r2SCAN+rVV10 gives Ag₂IBr (space group Pmmm, No. 47) a mass per unit volume of 6.81 g/cm3 and an E_coh per atom of 2.66 eV atom⁻¹.

DFT-HSE06 gives Ti₂ScAgSe₆ (space group P-31m, No. 162) a theoretical band gap of 0.46 eV.

DFT-PBE gives Pd₂CaO₄ (space group Cmcm, No. 63) (no spin) a mass per unit volume of 6.36 g/cm3, an E_coh per atom of 4.20 eV atom⁻¹ and a density of states at the Fermi level of 0.50 per eV per atom.

HSE06 with spin-orbit coupling predicts that BiAgTe₂ (space group R-3m, No. 166) has a minimum direct gap minus fundamental gap from HSE06 with spin-orbit coupling of 0.37 eV and an E_g(HSE06) − E_g(HSE06+SOC) of 0.15 eV.